Computed values

When rhombohedral perovskite mercury titanate (R3c, #161) is calculated with r2SCAN+rVV10, the E_form is -2.16 eV per atom.

We ran HSE06 on Hf3O3N2 (Cmcm, #63) and found that its calculated band gap is 4.57 eV.

When Al3SbTe3 (Amm2, #38) (temperature: 300) is calculated with Boltzmann equation in PET-MAD, on a structure that the potential relaxed and DFT didn't, the Λ_50 at 300 K (phonon BTE, MLIP) is 49.9 nm, the lattice contribution to the a-axis thermal conductivity at 300 K (MLFF + BTE) is 11.45 W/(m·K), the κ_ph,b (300 K, MLIP + BTE) is 7.07 W/(m·K) and the lattice thermal conductivity along [001] at 300 K obtained by solving the BTE with MLIP force constants is 5.31 W/(m·K).

We ran r2SCAN+rVV10 on K4Sr28Sn11Bi28 (P23, #195) (temperature: 100) and found that its max. principal κ_L (100 K, BTE, r2SCAN) is 0.61 W/(m·K), its directionally averaged lattice thermal conductivity κ_l at 100 K for a monoisotopic composition (Peierls–Boltzmann equation, r2SCAN) is 0.61 W/(m·K), its four-phonon contribution to the total scattering rate of heat-carrying phonons at 100 K (BTE, r2SCAN) is 2.6 %, its phonon mean free path at which the normalized cumulative κ_L reaches 0.5 (BTE with r2SCAN, T = 100 K) is 71.8 nm, its aa component of the lattice thermal conductivity tensor at 100 K (BTE with r2SCAN force constants) is 0.61 W/(m·K) and its phonon thermal conductivity along b at 100 K from r²SCAN Boltzmann transport calculations is 0.61 W/(m·K).